According to DFT-PBEsol, the point defect Al_{i}^0 in InBAlAs3 [Imm2, #44] (30-atom cell) (remark: doubtful: the moment doesn't fit the electron count, so bands are partly filled on this k-mesh) has a net spin moment of the cell of 0.784 μB and a largest spin moment on one atom of 0.035 μB.
According to DFT-PBE, the point defect Y_{Sr} in cubic TiSrO3 [Pm-3m, #221] (1 in 8) (remark: doubtful) has a substitution energy of -0.20 eV.
Experiment gives bulk InSe (phase not stated) a band gap of 1.3 eV (300 K). At the PBE+D3(BJ) level, the InSe (0 1 0) surface [Pnnm, #58] (11.1 Å film) shows a theoretical band gap of 0.00 eV.
According to DFT-r2SCAN, Pd (remark: doubtful) has a density of states within about 0.4 eV of the Fermi level of 1.539 states/eV per atom.
According to HSE06@PBE, the ordered Mg0.5Hg0.5Se (11-20) surface [R3m, #160] (4.3 Å film) has a theoretical band gap of 2.79 eV.
According to WC, the ordered PbSe0.8Te0.2 (1 1 0) surface [C2/m, #12] (8.2 Å film) has an ionization energy of 4.63 eV.
At the PET-OMAD-S (machine-learned potential) level, the point defect Vac_{N}^0 (site 1 of 3) in Al2Ga2N3As [Pm, #6] (32-atom cell, from the pure elements) shows a formation energy of 2.90 eV.
At the DFT-PBE level, the point defect Zr_{Nb} in NbTaO5 [Pm, #6] (1 in 4) shows a lattice constant a of 3.888 Å, a lattice constant b of 3.900 Å, a lattice constant c of 6.852 Å, a mean distance from the doped site to its 6 nearest neighbours of 2.103 Å and a change in volume per atom of 1.720 %.
At the DFT-r2SCAN level, the point defect Au_{Zn} in ZnMg2S3 [P-3m1, #164] (1 in 4) shows a theoretical widest gap near the Fermi level of 0.510 eV and a theoretical gap between filled and empty levels of 0.000 eV.
According to vdW-DF2, the NiLaBN (0 0 1) surface [P4/nmm, #129] (7.4 Å film) has a density of states within about 0.2 eV of the Fermi level of 0.549 states/eV per atom.
According to GFN1-xTB (tight binding), zinc-blende GeC has a shear modulus (Hill average) of 108.5 GPa, a Young's modulus (Hill average) of 265.1 GPa, an energy of mixing from Ge and C in the Fd-3m structure of 1050 meV/atom, a Poisson's ratio (Hill average) of 0.222, a longitudinal speed of sound in a polycrystal of 7.323 km/s and a transverse speed of sound in a polycrystal of 4.379 km/s.
At the revPBE+D3(BJ) level, the Zn2BaAs2 (0 1 0) surface [Pnma, #62] (6.3 Å film) (remark: doubtful: it includes the strain energy of another functional's geometry) shows a surface energy of 0.99 J/m2.